Compound  Case  Method  Remark  Segregation energy at the most stable site, relative to the most stable site in bulk Mo (negative = bound) [eV]
C-decorated Σ13(510)/[001] STGB in bcc-Mo  solute coverage 1.32 atoms/nm²  r²SCAN  this method missed its lab check  -2.65